Computed values

[HSE06] monoclinic Cl8Cs2TlU in P2/m: calculated minimum direct band gap = 1.47 eV
[HSE06] tetragonal ClCsF3Sb in I-42m: calculated minimum direct band gap = 4.80 eV, calculated electronic band gap Eg with SOC included = 4.59 eV, calculated lowest direct bandgap including spin-orbit interaction = 4.59 eV